D022 niobium trialuminide (I4/mmm), (110) plane strained biaxially by +2% by r²SCAN -> average DOS within approximately ±0.2 eV of the Fermi level 0.153 states/eV per atom, average band velocity magnitude at E_F 2.927 10⁵ m/s, ΔE vs. the undeformed cell 13.12 meV per atom, ⟨σ_∥⟩ (tension positive) 6.389 GPa
Li2MgSn (F-43m) by sX-LDA -> average DOS within approximately ±0.2 eV of the Fermi level 0.073 states/eV per atom
CaInSn (P63/mmc), at 2 GPa by LDA+SOC -> average DOS within approximately ±0.2 eV of the Fermi level 0.342 states/eV per atom
AgIn3N2Se2 (P-4m2) by LAK -> average DOS within approximately ±0.2 eV of the Fermi level 0.122 states/eV per atom
Hf2CSe (P63/mmc), +2.4% biaxial strain in the (0001) plane, other dimensions held by DFT-LDA -> average DOS within approximately ±0.2 eV of the Fermi level 0.188 states/eV per atom
Ti3VCrN5 (R3m), (0001) plane strained biaxially by -1% by MGGAC -> average DOS within approximately ±0.2 eV of the Fermi level 0.419 states/eV per atom, spin polarization near the Fermi level 1.30 %, maximum site-projected spin moment 2.493 μB
molybdenum phosphide (P63/mmc), (0001) plane strained biaxially by +2% by WC -> average DOS within approximately ±0.2 eV of the Fermi level 0.427 states/eV per atom, average band velocity magnitude at E_F 5.792 10⁵ m/s
Mn4PdPt (Amm2), at the lattice parameters of Mn4PdNi by r²SCAN (remark: doubtful) -> average DOS within approximately ±0.2 eV of the Fermi level 0.735 states/eV per atom, spin polarization near the Fermi level 13.17 %, maximum site-projected spin moment 2.606 μB